[r2SCAN+rVV10] Mo(CO)6 adsorption complex on clean Mo(110), molecularly adsorbed at 0.89 per nm² (remark: partly dissociated, with a bond stretched by over 18%): total Bader charge summed over the adsorbate atoms, net of nuclear charge = -3.18 e, work function change upon adsorption = 0.32 eV
[rev-vdW-DF2] cyclo[CH(O)CHCHCHCHCH]* on Ru(10-15): q_Bader(ads) = -0.81 e, ΔΦ_ads at an area of 1.35 nm² per adsorbate = -0.33 eV, highest adsorbate normal-mode frequency (harmonic approximation) = 3059 cm^-1
[r2SCAN+rVV10] atomic S adsorbed on a-SiO2 with 4.1 OH nm⁻², 0.69 adsorbates per nm² (remark: one small patch, and a learned potential made the glass; the surface is metastable, as it has a lower form; a bond of the surface opens): total Bader charge summed over the adsorbate atoms, net of nuclear charge = -0.18 e, vacuum level shift upon adsorption = -0.01 eV, modulus of the adsorbate's Hirshfeld-projected spin magnetic moment = 0.00 μB
[r2SCAN+rVV10] SiPh(OMe)3 adsorbed on TiN(111), with a full layer of O in the places of the next N, molecularly adsorbed at 0.68 per nm² (remark: an idealized termination; a bond of the surface opens): total Bader charge summed over the adsorbate atoms, net of nuclear charge = 0.17 e, work function change upon adsorption = -2.18 eV